First-principles data

compound & functional & remark & Γ_edge per path for hops along the step foot at 25 °C [s⁻¹] & Γ_edge per path for hops along the step foot at 100 °C [s⁻¹] & Γ_edge per path for hops along the step foot at 250 °C [s⁻¹] & Γ_edge per path for hops along the step foot at 400 °C [s⁻¹] \\
\hline
isolated Sn adatom at the B-type step (triangular microfacet) on Cu(111) & transition-state theory on PBEsol with r2SCAN+rVV10's prefactor & the same calculation in r2SCAN+rVV10 missed its lab check on barriers & 1.9e+07 & 1.9e+08 & 2.5e+09 & 1.1e+10 \\